Calculated properties

zinc-blende ZnO, Al substituting for Zn, 1 in every 16 substituted
functional: LDA
remark: doubtful: it includes the strain energy of another functional's geometry
substitution energy: -2.93 eV

CsCl-type caesium bromide [Pm-3m], Te substituting for Br, 1 in every 16 substituted
functional: PBEsol
substitution energy: 3.36 eV

Ga4As3N [P-43m], Se substituting for As, 1 in every 12 substituted
functional: PBEsol
substitution energy: -0.61 eV

Sn3GeSi2N8 [Pm], Al substituting for Sn (site 1 of 3), 1 in 6
functional: PBE
remark: doubtful
substitution energy: -2.18 eV

In2AlAs3 [P3m1], Se substituting for As (site 5 of 6), 1 in every 24 substituted
functional: r²SCAN+rVV10
remark: doubtful: it includes the strain energy of another functional's geometry
substitution energy: 0.16 eV

MgZn3O4 [P3m1], Cu substituting for Mg, 1 in every 4 substituted
functional: PBEsol
substitution energy: 5.08 eV

Ga5Al2PAs6 [Cm], Sb substituting for As (site 5 of 6), 1 in every 18 substituted
functional: PBE
remark: doubtful: it includes the strain energy of another functional's geometry
substitution energy: 0.57 eV

Al2InGaTeSe3, Pb substituting for Al (next to 1 Ga and 3 Se) in a sheet, 1 in every 8 substituted
functional: LDA
substitution energy: 1.86 eV

Si2CGe [R3m], B substituting for Si (3-fold site), 1 in 14
functional: revPBE
remark: doubtful: it includes the strain energy of another functional's geometry
substitution energy: 0.99 eV

t-zirconium(IV) oxide, H substituting for O, 1 in every 16 substituted
functional: PBEsol
substitution energy: 5.55 eV

CdHgTe2 [P-4m2], Ga substituting for Cd, 1 in every 8 substituted
functional: PBEsol
remark: doubtful
substitution energy: 0.78 eV

Nb2W2SSe7 [Pm], Br substituting for Se (site 7 of 7), 1 in every 14 substituted
functional: PBE+D3(BJ)
substitution energy: -0.70 eV

Sr2TiRuO6 [P4/mmm], N substituting for O (next to 2 Ru), 1 in every 24 substituted
functional: r2SCAN
substitution energy: 2.21 eV

Mg2Ag [I4/mmm], In substituting for Mg, 1 in every 18 substituted
functional: PBE
remark: doubtful: it includes the strain energy of another functional's geometry
substitution energy: 0.19 eV

TiSb2 [I4/mcm], Ge substituting for Sb, 1 in 16
functional: PBE
remark: doubtful: it includes the strain energy of another functional's geometry
substitution energy: 0.26 eV

In4Sb3As [P-43m], Hg substituting for In, 1 in every 16 substituted
functional: PBE+rVV10L
remark: doubtful: it includes the strain energy of another functional's geometry
substitution energy: 0.66 eV

KBa2AsBr2 [Amm2], Lu substituting for Ba, 1 in 8
functional: MACE-MPA-0 (machine-learned potential)
substitution energy: 0.51 eV

Lu2IrAgBi2 [R3m], Ru substituting for Ir, 1 in 4
functional: PBE
substitution energy: 0.91 eV

CoNiSi4 [R-3m], Mn substituting for Ni, 1 in 4
functional: PBEsol
substitution energy: 0.95 eV

Pb5Sn2S4Se3 [C2], P substituting for S (site 1 of 4), 1 in 8
functional: PET-MAD-S 1.6 (machine-learned potential)
substitution energy: 1.19 eV

strontium gallium tantalate (Sr2GaTaO6) [I4/m], N substituting for O (6-fold site), 1 in every 24 substituted
functional: r2SCAN
remark: doubtful: it includes the strain energy of another functional's geometry
substitution energy: 5.55 eV

defect chalcopyrite zinc gallium sulfide [I-4], N substituting for S, 1 in every 20 substituted
functional: r2SCAN
substitution energy: 2.71 eV

WGeSi [C2/m], Sb substituting for Ge, 1 in every 12 substituted
functional: r2SCAN
substitution energy: 1.53 eV

CdSnF6 [R-3], Ga substituting for Cd, 1 in every 4 substituted
functional: MACE-MPA-0 (machine-learned potential)
remark: doubtful: it relaxed to a cell whose proportions differ from the given one's by over 8%
substitution energy: -1.05 eV

GaAl2N3 [P2], S substituting for N (next to 2 Al and 2 Ga), 1 in every 12 substituted
functional: PBEsol
remark: doubtful: it relaxed to a cell whose proportions differ from the given one's by over 8%
substitution energy: 2.90 eV

Cd4SeTe3 [Pm], Ga substituting for Cd (site 2 of 4), 1 in every 16 substituted
functional: PBE
remark: doubtful: it includes the strain energy of another functional's geometry
substitution energy: 0.87 eV

Hf3Ge2 [P4/mbm], As substituting for Ge, 1 in every 12 substituted
functional: PBEsol
substitution energy: -0.50 eV

Ga4AsN3 [P-43m], Al substituting for Ga, 1 in 16
functional: PET-OMat-S (machine-learned potential)
substitution energy: -1.32 eV

SnSi3 [P-4m2], Ga substituting for Sn, 1 in 8
functional: PBEsol
remark: doubtful: it includes the strain energy of another functional's geometry
substitution energy: 0.00 eV

MoVS4 [P-6m2], P substituting for S (next to 3 Mo), 1 in every 16 substituted
functional: MACE-MPA-0 (machine-learned potential)
remark: doubtful: it includes the strain energy of another functional's geometry
substitution energy: 1.33 eV

indium gallium zinc oxide (InGaZnO4) [R3m], Sn substituting for Ga, 1 in every 4 substituted
functional: PBEsol
substitution energy: 1.90 eV

SnSi7 [P-43m], Ga substituting for Si (next to 4 Si), 1 in every 28 substituted
functional: PBEsol
remark: doubtful
substitution energy: 0.28 eV